Relaxed structures from a DFT study of Si on P's site at the In core of the Lomer edge dislocation in InP (F-43m)

They can include metastable forms and reference structures, such as a clean host or a free molecule. Learned potentials proposed many of the starting structures, and made any amorphous part.

The defect in the dipole's cell (In280P279Si, charge -1), relaxed in r2SCAN:
560
Lattice="20.6708 -20.9767 -2.0937 20.6722 20.9767 2.0832 0 0 16.707" pbc="T T T"
In 20.705 -18.766 -0.009
P 22.858 -17.263 -0.005
P 18.729 -17.211 -0.005
In 21.265 -12.777 -0.006
In 25.395 -12.809 -0.009
In 17.211 -12.647 -0.005
In 13.132 -12.443 -0.004
P 27.556 -11.352 -0.008
P 23.348 -11.261 -0.007
P 19.287 -11.203 -0.005
P 11.023 -11.092 -0.003
P 15.236 -11.1 -0.004
In 8.95 -6.904 -0.002
In 13.099 -6.919 -0.004
In 17.192 -6.833 -0.005
In 21.201 -6.739 -0.006
In 25.357 -6.737 -0.008
In 29.583 -6.654 -0.008
In 33.805 -6.653 -0.009
P 11.032 -5.54 -0.003
P 6.931 -5.427 -0.002
P 15.118 -5.436 -0.004
P 19.128 -5.226 -0.006
P 23.239 -5.225 -0.006
P 27.416 -5.175 -0.008
P 35.97 -5.175 -0.009
P 31.693 -5.06 -0.008
In 12.395 -1.262 -0.004
In 9.669 -1.237 -0.003
In 1.558 -0.764 -0.001
In 5.759 -0.806 -0.003
In 16.302 -0.841 -0.005
In 20.471 -0.765 -0.006
In 24.683 -0.734 -0.006
In 38.694 -0.734 -0.01
In 28.966 -0.646 -0.008
In 34.418 -0.645 -0.009
P 20.231 -20.211 2.082
In 23.125 -15.787 2.08
In 19.005 -15.745 2.082
P 21.112 -14.251 2.083
P 25.271 -14.299 2.09
P 17.12 -14.082 2.084
In 19.299 -9.756 2.083
In 23.364 -9.759 2.081
In 27.549 -9.802 2.079
In 11.022 -9.685 2.085
In 15.223 -9.695 2.084
P 8.923 -8.319 2.085
P 13.128 -8.327 2.085
P 17.277 -8.255 2.084
P 25.454 -8.256 2.081
P 21.316 -8.217 2.082
P 29.622 -8.207 2.08
In 11.04 -4.144 2.097
In 7.058 -3.998 2.085
In 14.991 -4.025 2.092
In 18.896 -3.761 2.082
In 23.015 -3.738 2.082
In 27.261 -3.662 2.081
In 36.125 -3.661 2.079
In 31.694 -3.509 2.08
P 9.094 -2.607 2.088
P 12.989 -2.591 2.098
P 5.238 -2.275 2.074
P 16.791 -2.277 2.082
P 20.883 -2.22 2.083
P 25.047 -2.206 2.082
P 38.336 -2.208 2.079
P 29.363 -2.115 2.081
P 34.021 -2.114 2.08
In 8.498 1.985 2.072
In 13.525 2.016 2.081
In 4.215 2.176 2.075
In 17.829 2.181 2.082
In 22.011 2.213 2.082
In 26.104 2.251 2.082
In 37.285 2.252 2.077
In 29.919 2.761 2.081
In 33.472 2.761 2.079
P 11.045 3.224 2.102
P 6.448 3.621 2.11
P 15.587 3.608 2.083
P 19.855 3.715 2.083
P 23.987 3.766 2.082
P 27.811 4.072 2.081
P 35.578 4.074 2.079
P 31.695 4.474 2.08
In 8.945 7.996 2.083
In 13.106 8.01 2.085
In 17.321 8.172 2.084
In 21.455 8.203 2.083
In 25.509 8.333 2.082
In 29.586 8.534 2.081
P 11.022 9.604 2.085
P 15.165 9.632 2.085
P 19.369 9.714 2.084
P 23.433 9.775 2.082
P 27.484 9.881 2.081
In 17.361 14.243 2.084
In 21.518 14.239 2.083
In 25.529 14.153 2.081
P 19.478 15.752 2.083
P 23.587 15.751 2.082
In 20.708 -18.766 4.17
P 22.862 -17.262 4.17
P 18.732 -17.212 4.171
In 21.264 -12.775 4.171
In 25.391 -12.797 4.174
In 17.211 -12.647 4.172
In 13.132 -12.444 4.173
P 23.343 -11.255 4.173
P 27.555 -11.347 4.171
P 19.285 -11.202 4.173
P 11.022 -11.093 4.173
P 15.236 -11.1 4.173
In 8.948 -6.912 4.175
In 13.103 -6.927 4.178
In 17.195 -6.837 4.176
In 21.2 -6.737 4.17
In 25.357 -6.736 4.169
In 29.583 -6.653 4.168
In 33.805 -6.652 4.168
P 11.033 -5.553 4.184
P 6.93 -5.432 4.171
P 15.12 -5.443 4.18
P 19.127 -5.225 4.171
P 23.239 -5.224 4.17
P 27.416 -5.174 4.169
P 35.971 -5.175 4.168
P 31.693 -5.059 4.168
In 9.636 -1.226 4.162
In 12.379 -1.223 4.169
In 5.726 -0.852 4.165
In 1.574 -0.767 4.172
In 16.309 -0.845 4.17
In 20.471 -0.765 4.171
In 24.683 -0.734 4.17
In 38.704 -0.734 4.166
In 28.967 -0.647 4.169
In 34.422 -0.645 4.167
P 7.926 0.621 4.193
P 14.104 0.618 4.168
P 3.753 0.735 4.172
P 18.287 0.735 4.171
P 22.483 0.767 4.171
P 26.699 0.828 4.17
P 36.688 0.829 4.166
P 30.578 1.377 4.169
P 32.811 1.379 4.168
In 11.037 4.808 4.172
In 6.641 5.11 4.178
In 15.391 5.101 4.171
In 19.592 5.191 4.171
In 23.714 5.234 4.17
In 27.698 5.509 4.169
In 35.692 5.51 4.167
In 31.695 5.83 4.168
P 8.921 6.441 4.177
P 13.134 6.455 4.179
P 17.437 6.664 4.173
P 21.605 6.725 4.171
P 25.598 6.896 4.17
P 29.589 7.138 4.169
P 33.8 7.139 4.168
In 11.023 11.165 4.173
In 15.17 11.181 4.173
In 19.354 11.217 4.172
In 23.421 11.225 4.17
In 27.499 11.289 4.169
P 17.265 12.723 4.173
P 25.443 12.725 4.169
P 13.094 12.771 4.173
P 21.4 12.757 4.171
In 19.702 17.24 4.172
In 23.824 17.214 4.175
P 21.83 18.752 4.171
P 20.232 -20.21 6.26
In 23.127 -15.788 6.259
In 19.007 -15.746 6.259
P 21.114 -14.252 6.259
P 25.279 -14.308 6.258
P 17.122 -14.084 6.26
In 19.3 -9.757 6.262
In 23.36 -9.753 6.259
In 27.549 -9.798 6.258
In 11.021 -9.688 6.263
In 15.224 -9.698 6.263
P 8.921 -8.323 6.263
P 13.128 -8.332 6.267
P 17.277 -8.257 6.264
P 25.453 -8.254 6.258
P 21.312 -8.213 6.26
P 29.623 -8.204 6.258
In 11.024 -4.129 6.261
In 7.064 -4.016 6.261
In 14.976 -4.014 6.26
In 18.892 -3.761 6.259
In 23.013 -3.738 6.259
In 27.261 -3.662 6.258
In 36.127 -3.661 6.256
In 31.695 -3.509 6.257
P 9.074 -2.581 6.259
P 12.97 -2.574 6.26
P 5.252 -2.282 6.261
P 16.786 -2.277 6.259
P 20.88 -2.22 6.259
P 25.046 -2.206 6.259
P 38.341 -2.206 6.255
P 29.364 -2.115 6.258
P 34.023 -2.113 6.256
In 8.497 1.996 6.268
In 13.532 2.005 6.258
In 4.216 2.176 6.26
In 17.828 2.18 6.259
In 22.01 2.213 6.259
In 26.103 2.251 6.258
In 37.287 2.252 6.255
In 29.92 2.76 6.257
In 33.473 2.762 6.256
P 11.023 3.21 6.262
P 6.457 3.614 6.266
P 15.583 3.609 6.261
P 19.853 3.715 6.26
P 23.986 3.766 6.259
P 27.811 4.071 6.257
P 35.58 4.073 6.256
P 31.695 4.474 6.256
In 8.945 8.005 6.261
In 13.106 8.014 6.264
In 17.32 8.172 6.261
In 21.454 8.202 6.259
In 25.509 8.333 6.258
In 29.585 8.533 6.257
P 11.024 9.608 6.263
P 15.166 9.634 6.263
P 19.369 9.713 6.26
P 23.433 9.775 6.258
P 27.484 9.881 6.257
In 25.528 14.148 6.259
In 17.361 14.243 6.261
In 21.514 14.235 6.261
P 23.584 15.744 6.261
P 19.477 15.752 6.26
In 20.708 -18.766 8.349
P 22.862 -17.262 8.348
P 18.732 -17.212 8.348
In 21.266 -12.777 8.348
In 25.392 -12.797 8.343
In 17.213 -12.651 8.349
In 13.132 -12.446 8.35
P 23.344 -11.255 8.344
P 27.555 -11.347 8.345
P 19.287 -11.205 8.348
P 15.238 -11.105 8.349
In 13.094 -6.917 8.349
In 17.188 -6.83 8.349
In 21.198 -6.737 8.349
In 25.356 -6.736 8.347
In 29.583 -6.652 8.347
In 33.806 -6.652 8.345
P 15.112 -5.433 8.349
P 19.124 -5.224 8.349
P 23.237 -5.224 8.348
P 27.415 -5.174 8.347
P 35.972 -5.174 8.345
P 31.694 -5.059 8.346
In 12.385 -1.226 8.35
In 16.311 -0.845 8.349
In 20.471 -0.766 8.348
In 24.683 -0.734 8.347
In 38.705 -0.734 8.343
In 28.967 -0.646 8.346
In 34.423 -0.645 8.345
P 14.104 0.618 8.35
P 18.287 0.736 8.348
P 22.482 0.767 8.348
P 26.699 0.828 8.347
P 36.689 0.83 8.343
P 30.578 1.377 8.345
P 32.812 1.379 8.345
In 15.388 5.1 8.349
In 19.59 5.19 8.348
In 23.713 5.233 8.347
In 27.698 5.508 8.345
In 35.693 5.509 8.344
In 31.695 5.829 8.345
P 17.434 6.663 8.349
P 21.604 6.725 8.347
P 25.598 6.895 8.346
P 29.589 7.137 8.345
P 33.8 7.138 8.344
In 15.172 11.183 8.35
In 19.353 11.215 8.349
In 23.42 11.222 8.347
In 27.498 11.285 8.347
P 17.267 12.724 8.35
P 25.443 12.722 8.346
P 21.4 12.755 8.349
In 19.705 17.24 8.348
In 23.821 17.21 8.347
P 21.836 18.756 8.346
P 11.022 -11.096 8.35
In 8.951 -6.914 8.351
P 11.024 -5.537 8.351
P 6.932 -5.434 8.351
In 9.644 -1.233 8.352
In 5.722 -0.853 8.351
In 1.573 -0.769 8.353
P 7.929 0.611 8.352
P 3.753 0.736 8.353
In 11.024 4.799 8.351
In 6.651 5.101 8.352
P 8.921 6.443 8.351
P 13.126 6.447 8.35
In 11.024 11.169 8.351
P 13.095 12.772 8.35
P 20.231 -20.211 10.438
In 23.126 -15.788 10.438
In 19.006 -15.746 10.437
P 21.112 -14.252 10.436
P 25.271 -14.3 10.427
P 17.121 -14.083 10.438
In 19.301 -9.757 10.436
In 23.364 -9.759 10.436
In 27.549 -9.802 10.436
In 11.021 -9.689 10.438
In 15.225 -9.698 10.435
P 8.921 -8.323 10.44
P 13.128 -8.333 10.432
P 17.278 -8.258 10.434
P 25.454 -8.256 10.435
P 21.315 -8.217 10.436
P 29.622 -8.207 10.434
In 11.024 -4.129 10.44
In 7.064 -4.016 10.442
In 14.976 -4.014 10.438
In 18.892 -3.761 10.438
In 23.013 -3.737 10.436
In 27.261 -3.662 10.435
In 36.127 -3.661 10.433
In 31.695 -3.509 10.434
P 9.074 -2.581 10.444
P 12.97 -2.574 10.44
P 5.252 -2.282 10.442
P 16.786 -2.277 10.438
P 20.879 -2.22 10.437
P 25.046 -2.206 10.436
P 38.341 -2.206 10.432
P 29.364 -2.115 10.435
P 34.023 -2.113 10.433
In 8.496 1.995 10.437
In 13.531 2.006 10.441
In 4.216 2.176 10.445
In 17.828 2.18 10.438
In 22.01 2.214 10.436
In 26.103 2.252 10.435
In 37.287 2.252 10.432
In 29.92 2.76 10.434
In 33.473 2.762 10.434
P 11.023 3.21 10.439
P 6.457 3.613 10.439
P 15.583 3.609 10.438
P 19.853 3.715 10.437
P 23.986 3.766 10.436
P 27.811 4.072 10.434
P 35.58 4.074 10.433
P 31.695 4.474 10.434
In 8.945 8.005 10.441
In 13.106 8.014 10.436
In 17.319 8.171 10.437
In 21.454 8.201 10.436
In 25.508 8.331 10.435
In 29.585 8.53 10.434
P 11.023 9.608 10.438
P 15.166 9.634 10.436
P 19.368 9.712 10.437
P 23.432 9.773 10.435
P 27.483 9.877 10.435
In 25.529 14.146 10.435
In 17.362 14.243 10.438
In 21.516 14.235 10.436
P 23.588 15.746 10.436
P 19.48 15.753 10.437
In 20.705 -18.766 12.528
P 22.858 -17.263 12.524
P 18.729 -17.212 12.525
In 21.265 -12.777 12.525
In 25.395 -12.809 12.526
In 17.211 -12.648 12.526
In 13.132 -12.444 12.527
P 27.556 -11.352 12.523
P 23.348 -11.261 12.524
P 19.286 -11.203 12.525
P 11.023 -11.093 12.528
P 15.236 -11.1 12.525
In 8.948 -6.912 12.528
In 13.103 -6.928 12.52
In 17.196 -6.837 12.522
In 21.201 -6.739 12.525
In 25.357 -6.737 12.524
In 29.583 -6.654 12.523
In 33.805 -6.653 12.522
P 11.033 -5.554 12.516
P 6.93 -5.432 12.531
P 15.12 -5.443 12.519
P 19.128 -5.226 12.525
P 23.239 -5.224 12.524
P 27.416 -5.175 12.523
P 35.97 -5.175 12.521
P 31.693 -5.06 12.522
In 9.636 -1.227 12.542
In 12.378 -1.223 12.531
In 5.726 -0.852 12.537
In 1.574 -0.767 12.533
In 16.308 -0.845 12.528
In 20.471 -0.765 12.525
In 24.683 -0.734 12.524
In 38.704 -0.734 12.521
In 28.967 -0.646 12.523
In 34.422 -0.645 12.522
P 7.926 0.621 12.513
P 14.103 0.618 12.53
P 3.752 0.735 12.533
P 18.287 0.735 12.526
P 22.483 0.768 12.524
P 26.699 0.829 12.524
P 36.688 0.829 12.52
P 30.578 1.377 12.522
P 32.811 1.379 12.522
In 11.037 4.809 12.529
In 6.641 5.109 12.528
In 15.391 5.101 12.528
In 19.591 5.19 12.526
In 23.713 5.233 12.525
In 27.697 5.508 12.523
In 35.692 5.509 12.522
In 31.695 5.83 12.522
P 8.921 6.441 12.525
P 13.134 6.455 12.521
P 17.436 6.663 12.526
P 21.605 6.725 12.525
P 25.598 6.896 12.524
P 29.589 7.137 12.523
P 33.8 7.138 12.522
In 11.023 11.165 12.529
In 15.17 11.18 12.526
In 19.352 11.215 12.525
In 23.42 11.222 12.523
In 27.498 11.285 12.522
P 17.265 12.722 12.526
P 25.443 12.722 12.523
P 13.094 12.77 12.527
P 21.399 12.755 12.524
In 19.705 17.239 12.526
In 23.821 17.21 12.525
P 21.836 18.756 12.526
P 20.213 -20.212 14.613
In 23.126 -15.79 14.613
In 19.006 -15.745 14.613
P 21.113 -14.252 14.613
P 25.283 -14.316 14.612
P 17.121 -14.082 14.614
In 19.3 -9.756 14.614
In 23.364 -9.76 14.612
In 27.549 -9.804 14.611
In 11.022 -9.685 14.616
In 15.223 -9.695 14.614
P 8.922 -8.319 14.618
P 13.128 -8.327 14.614
P 17.277 -8.255 14.614
P 25.454 -8.257 14.612
P 21.316 -8.218 14.613
P 29.622 -8.208 14.611
In 11.04 -4.145 14.604
In 7.057 -3.999 14.618
In 14.991 -4.025 14.606
In 18.896 -3.761 14.614
In 23.015 -3.738 14.612
In 27.261 -3.662 14.611
In 36.125 -3.661 14.609
In 31.694 -3.509 14.61
P 9.094 -2.609 14.615
P 12.989 -2.591 14.602
P 5.238 -2.276 14.628
P 16.791 -2.277 14.616
P 20.883 -2.22 14.613
P 25.047 -2.206 14.612
P 38.336 -2.208 14.608
P 29.363 -2.115 14.611
P 34.021 -2.114 14.609
In 8.503 1.986 14.632
In 13.525 2.015 14.618
In 4.215 2.175 14.63
In 17.829 2.181 14.615
In 22.011 2.213 14.613
In 26.103 2.251 14.612
In 37.285 2.252 14.61
In 29.919 2.761 14.61
In 33.472 2.761 14.611
P 11.045 3.225 14.6
P 6.449 3.618 14.595
P 15.587 3.607 14.616
P 19.855 3.715 14.614
P 23.987 3.766 14.613
P 27.811 4.072 14.611
P 35.578 4.073 14.61
P 31.695 4.474 14.611
In 8.945 7.996 14.62
In 13.105 8.01 14.616
In 17.321 8.172 14.614
In 21.454 8.202 14.613
In 25.509 8.333 14.612
In 29.585 8.533 14.611
P 11.022 9.604 14.616
P 15.165 9.632 14.614
P 19.369 9.713 14.614
P 23.433 9.775 14.613
P 27.484 9.881 14.613
In 25.528 14.147 14.61
In 17.361 14.242 14.614
In 21.514 14.234 14.612
P 23.584 15.744 14.611
P 19.477 15.751 14.613
Si 7.969 0.601 16.705
P 14.096 0.611 16.703
P 3.723 0.722 16.706
P 18.287 0.733 16.702
P 22.483 0.767 16.701
P 26.699 0.828 16.701
P 36.68 0.83 16.697
P 30.575 1.378 16.699
P 32.808 1.378 16.699
In 11.036 4.791 16.705
In 6.649 5.074 16.705
In 15.392 5.101 16.703
In 19.592 5.191 16.702
In 23.714 5.234 16.701
In 27.698 5.509 16.7
In 35.693 5.51 16.698
In 31.695 5.83 16.699
P 8.921 6.429 16.705
P 13.132 6.449 16.704
P 17.438 6.664 16.703
P 21.606 6.725 16.702
P 25.599 6.896 16.7
P 29.59 7.138 16.7
P 33.8 7.139 16.698
In 11.024 11.164 16.704
In 15.17 11.18 16.703
In 19.354 11.217 16.702
In 23.421 11.225 16.701
In 27.499 11.289 16.701
P 17.265 12.722 16.703
P 25.443 12.725 16.701
P 13.094 12.77 16.704
P 21.4 12.757 16.702
In 19.702 17.24 16.701
In 23.823 17.214 16.696
P 21.83 18.752 16.702
